DFT results

OH-terminated amorphous SiO2 (4.1 OH nm⁻²), reaction O-[C3H9Si]* + WCl5 → O-WCl4* + [C3H9Si]Cl at a full inhibitor layer of (dimethylamino)trimethylsilane (bound by SiMe3(NMe2) + H* → SiC3H9* + C2H7N; 2.8 per nm²), less one molecule per cell,, 1.45 nm² cell, gas at 10 Pa by transition-state theory on HSE06-D3(BJ)//r²SCAN+rVV10 (remark: not checked against measurements; an unconfirmed saddle; one patch of a glass that a learned potential made; the slab has a lower form; with estimated vibrations) -> log10 of the net rate per site in s⁻¹, ignoring competing reactions (250 °C) -9.1, log10 of the net rate per site in s⁻¹, ignoring competing reactions (400 °C) -7.2, log10 of the net rate per site in s⁻¹, ignoring competing reactions (550 °C) -5.9